Relaxed structures from a DFT study of these cases:
- a Ga dangling bond (backed by three N) with added H near the interface of Si3N4 on the polar faces of GaN
- a Ga dangling bond (backed by three N) near the interface of Si3N4 on the polar faces of GaN

They can include metastable forms and reference structures, such as a clean host or a free molecule. Learned potentials proposed many of the starting structures, and made any amorphous part.

A periodic cell (Ga75H21N146Si50), relaxed in r2SCAN:
292
Lattice="11.4786 0 0 -0.4415 11.4701 0 -0.2932 -0.2245 23.9293" pbc="T T T"
H 7.263 10.316 0.03
N 10.148 1.255 0.482
N 0.028 6.644 0.544
N 9.173 4.432 0.685
N 6.991 1.979 0.807
N 3.842 2.727 0.84
N 6.122 4.989 0.752
N 2.164 8.869 0.836
N 10.534 9.653 0.793
N 4.299 11.104 0.785
N 1.682 0.446 0.859
N 0.758 3.58 0.851
N 3.053 5.786 0.87
N 8.299 7.371 0.926
N 5.262 8.09 0.898
N 7.417 10.417 1.022
Ga 8.732 2.519 1.267
Ga 10.13 7.853 1.349
Ga 9.228 10.986 1.338
Ga 0.4 1.696 1.376
Ga 5.69 3.184 1.413
Ga 10.942 4.889 1.423
Ga 4.75 6.271 1.412
Ga 1.78 7.039 1.367
Ga 0.838 10.193 1.394
Ga 6.528 0.285 1.453
Ga 3.374 0.914 1.459
Ga 2.582 4.095 1.47
Ga 7.834 5.577 1.459
Ga 3.915 9.35 1.496
Ga 6.996 8.628 1.564
N 8.796 2.51 3.282
N 10.965 4.837 3.346
N 10.105 7.853 3.314
N 9.222 10.943 3.314
N 6.536 0.201 3.41
N 3.476 0.951 3.411
N 0.357 1.746 3.351
N 5.657 3.264 3.376
N 2.572 4.005 3.413
N 7.872 5.555 3.382
N 4.817 6.32 3.385
N 1.693 7.094 3.354
N 3.911 9.368 3.417
N 0.815 10.127 3.369
N 7.004 8.618 3.47
Ga 1.684 0.453 3.997
Ga 10.092 1.242 4.005
Ga 7.015 2 3.972
Ga 3.904 2.737 4.033
Ga 0.804 3.514 4.005
Ga 9.208 4.272 3.99
Ga 6.102 5.033 4.027
Ga 3.027 5.811 3.984
Ga -0.052 6.608 4.018
Ga 8.352 7.338 4.022
Ga 2.123 8.864 4.026
Ga 10.531 9.65 3.988
Ga 7.459 10.431 4.02
Ga 5.232 8.085 4.061
Ga 4.347 11.16 4.062
N 7.018 1.982 5.947
N 9.215 4.266 5.942
N 3.028 5.801 5.949
N 10.531 9.644 5.95
N 1.694 0.45 5.971
N 10.1 1.22 5.969
N 3.911 2.735 5.984
N 0.814 3.505 5.962
N 6.119 5.026 5.969
N -0.063 6.581 5.965
N 8.348 7.338 5.964
N 5.234 8.09 5.996
N 2.135 8.868 5.976
N 7.464 10.41 5.974
N 4.35 11.153 6.007
Ga 6.567 0.201 6.612
Ga 3.453 0.958 6.629
Ga 0.386 1.724 6.633
Ga 8.774 2.483 6.61
Ga 5.681 3.237 6.603
Ga 2.587 4.018 6.598
Ga 10.98 4.786 6.588
Ga 7.888 5.546 6.573
Ga 4.79 6.294 6.606
Ga 1.717 7.076 6.598
Ga 10.107 7.873 6.612
Ga 7.011 8.619 6.586
Ga 3.901 9.363 6.617
Ga 0.814 10.142 6.629
Ga 9.225 10.912 6.633
N 10.991 4.783 8.535
N 7.888 5.549 8.51
N 1.724 7.066 8.541
N 7.009 8.614 8.53
N 6.559 0.177 8.573
N 3.457 0.95 8.587
N 0.408 1.712 8.61
N 8.782 2.473 8.571
N 5.679 3.22 8.557
N 2.594 4.003 8.554
N 4.799 6.274 8.554
N 10.115 7.892 8.562
N 3.901 9.339 8.555
N 0.825 10.127 8.602
N 9.233 10.911 8.601
Ga 9.213 4.286 9.143
Ga -0.05 6.584 9.147
Ga 8.341 7.337 9.135
Ga 5.245 8.067 9.149
Ga 7.007 1.96 9.205
Ga 3.907 2.734 9.225
Ga 0.839 3.515 9.214
Ga 6.139 5.002 9.168
Ga 3.025 5.78 9.205
Ga 2.145 8.835 9.226
Ga 7.461 10.383 9.203
Ga 4.33 11.121 9.181
Ga 1.721 0.417 9.288
Ga 10.124 1.22 9.258
Ga 10.552 9.663 9.304
N 8.351 7.349 11.049
N 9.205 4.317 11.066
N 6.155 4.962 11.119
N -0.057 6.61 11.069
N 5.258 8.022 11.085
N 4.291 11.061 11.117
N 10.163 1.245 11.235
N 7.013 1.93 11.17
N 3.906 2.731 11.186
N 0.833 3.56 11.184
N 3.022 5.762 11.152
N 2.161 8.784 11.178
N 7.462 10.373 11.166
N 1.753 0.358 11.282
N 10.559 9.713 11.334
Ga 6.497 0.117 11.719
Ga 8.796 2.542 11.727
Ga 10.958 4.848 11.669
Ga 7.883 5.595 11.739
Ga 4.809 6.223 11.711
Ga 10.096 7.869 11.743
Ga 7.01 8.565 11.718
Ga 5.687 3.197 11.792
Ga 1.687 7.004 11.814
Ga 3.941 9.249 11.764
Ga 3.521 0.937 11.866
Ga 0.503 1.744 11.902
Ga 2.595 4.012 11.929
Ga 9.149 10.986 11.924
Ga 0.932 10.034 12.013
H 1.555 2.11 13.152
N 6.092 -0.106 13.533
H 3.981 1.138 13.464
N 8.876 2.922 13.572
N 10.821 5.089 13.632
N 4.975 6.052 13.614
N 10.017 7.737 13.633
N 6.977 8.217 13.598
H 11.211 1.131 13.664
N 8.097 5.735 13.656
N 1.428 7.009 13.742
N 2.897 4.212 13.836
N 4.051 8.619 13.752
N 8.987 -0.061 13.942
N 5.56 3.119 13.859
N 1.524 9.67 13.927
H -0.024 4.371 14.009
H 6.527 3.363 14.103
Si 9.143 4.515 14.129
H 4.248 9.554 14.143
Si 8.408 7.378 14.167
Si 5.487 7.56 14.212
Si -0.201 6.751 14.279
Si 4.533 4.596 14.381
Si 5.522 1.251 14.508
Si 2.373 8.252 14.477
H 9.305 10.979 14.519
Si 6.933 11.127 14.623
Si 8.76 1.688 14.745
N 1.852 0.767 15.068
Si 0.115 1.279 15.135
Si 0.997 10.595 15.198
N 7.174 1.328 15.252
N 0.526 3.048 15.308
Si 2.081 3.762 15.306
N 10.826 10.974 15.586
N 9.201 4.308 15.798
N 4.661 0.406 15.907
N 10.018 1.757 15.896
N 3.388 2.715 15.859
N 5.67 7.623 15.925
N 8.473 7.867 15.853
N 6.575 10.139 15.939
N -0.39 6.771 16.013
N 4.694 4.827 16.097
Si 3.052 1.117 16.241
N 2.754 8.048 16.183
Si 10.554 3.343 16.259
H 9.103 5.138 16.368
N 1.888 5.181 16.366
Si 7.028 8.562 16.452
Si 9.849 7.673 16.879
Si 4.337 7.915 16.912
N 1.343 10.209 16.862
Si 5.272 10.839 16.926
H 6.386 2.022 17.034
Si 4.538 3.343 16.994
Si 3.388 5.371 17.174
Si 0.452 5.708 17.152
Si -0.359 10.549 17.252
N 4.232 9.56 17.533
Si 2.477 9.226 17.584
N 5.677 2.334 17.707
N 11.025 4.194 17.655
N 2.447 1.356 17.842
H 6.827 6.069 17.842
N 10.359 9.092 17.787
N 9.419 6.521 18.087
N 4.005 6.672 18.088
N 6.832 0.104 18.177
H 1.707 0.727 18.198
N 3.452 3.983 18.182
N 7.082 8.76 18.162
N 0.05 0.202 18.477
N 0.612 6.751 18.56
H 8.728 2.123 18.791
Si 7.958 6.025 18.784
Si 2.612 2.695 18.902
Si 7.356 10.356 18.894
Si 5.893 1.266 19.147
Si 10.059 3.881 19.1
N 9.644 2.202 19.225
N 8.36 4.452 19.33
N 2.073 8.875 19.318
Si 10.588 6.54 19.368
Si 10.17 9.4 19.519
N 8.926 10.678 19.549
Si 10.35 0.672 19.567
Si 6.495 8.123 19.721
Si 4.259 6.266 19.806
Si 1.606 7.273 19.91
N 4.963 -0.078 19.957
N 3.817 2.277 20.05
N 1.285 3.016 19.994
N 5.419 4.901 20.136
N 10.932 5.007 20.09
N 7.529 6.886 20.25
N 9.909 7.857 20.247
N 6.394 2.481 20.348
N 2.555 5.86 20.273
N 4.885 7.903 20.258
N 6.611 9.748 20.328
Si 7.108 4.05 20.42
N 2.14 0.32 20.555
Si 1.125 4.655 20.625
Si 1.716 10.072 20.595
Si 4.879 3.363 20.718
N -0.026 9.853 20.67
Si 3.769 0.744 20.794
Si 4.776 9.73 20.812
Si 1.112 1.579 21.093
N 10.976 0.91 21.266
H -0.414 10.604 21.254
N 0.675 7.361 21.526
Si 8.725 7.431 21.451
H 0.148 8.236 21.487
N 3.136 9.861 21.687
Si 7.261 10.114 21.917
N 8.344 0.307 22.183
N 7.357 4.317 22.162
N 0.776 4.839 22.335
N 9.55 6.065 22.347
N 8.22 8.777 22.327
N 4.503 3.638 22.382
N 5.527 10.146 22.416
H 7.535 0.841 22.524
N 4.088 0.949 22.471
N 10.113 3.06 22.543
H 5.471 6.121 22.549
Si 9.788 1.276 22.559
N 1.677 2.311 22.56
Si -0.166 6.247 22.646
Si 8.962 4.426 22.832
Si 5.774 4.725 22.926
Si 3.426 2.412 23.047
Si 4.05 10.832 22.961
Si 0.377 3.364 23.057
H 1.932 8.649 23.743
H 10.161 9.415 23.701
H 7.953 7.3 23.843
H 5.01 7.925 23.808
